Computed values

triclinic C22H20CoN6O10 (P-1) was studied in r2SCAN+rVV10, where its average QTAIM charge of Co equals 1.42 e, its average QTAIM charge of C equals 0.59 e, its average QTAIM charge of O equals -1.25 e, its average QTAIM charge of N equals -1.33 e and its average QTAIM charge of H equals 0.30 e.
hexagonal ordered Hf2Sn0.5Ge0.5N (P-6m2) was studied in r2SCAN meta-GGA, where its average QTAIM charge of Hf equals 1.56 e, its average QTAIM charge of Sn equals -1.00 e, its average QTAIM charge of Ge equals -1.24 e and its average QTAIM charge of N equals -2.01 e.
orthorhombic BaAl4O7 (Pnma) was studied in r2SCAN meta-GGA, where its average QTAIM charge of Ba equals 1.65 e, its average QTAIM charge of Al equals 2.57 e and its average QTAIM charge of O equals -1.70 e.
orthorhombic La4Au3Al (Pmm2) was studied in r2SCAN meta-GGA, where its average QTAIM charge of La equals 1.39 e, its average QTAIM charge of Au equals -1.59 e and its average QTAIM charge of Al equals -0.79 e.
orthorhombic Ba2Ir3Sn5 (Ibam) was studied in r2SCAN meta-GGA, where its average QTAIM charge of Ba equals 1.24 e, its average QTAIM charge of Ir equals -1.23 e and its average QTAIM charge of Sn equals 0.24 e.
Within r2SCAN meta-GGA, monoclinic AuSe (gold monoselenide) (C2/c) is found to have an average QTAIM charge of Au of 0.11 e and an average QTAIM charge of Se of -0.11 e.
Within r2SCAN meta-GGA, tetragonal LaNiRhSbP (P4/nmm) is found to have an average QTAIM charge of La of 1.56 e, an average QTAIM charge of Ni of -0.37 e, an average QTAIM charge of Rh of -0.34 e, an average QTAIM charge of Sb of -0.22 e and an average QTAIM charge of P of -0.63 e.
trigonal ordered Ba0.5Ca0.5MgGe (P-3m1) was studied in r2SCAN meta-GGA, where its average QTAIM charge of Ba equals 1.24 e, its average QTAIM charge of Ca equals 1.28 e, its average QTAIM charge of Mg equals 1.42 e and its average QTAIM charge of Ge equals -2.67 e.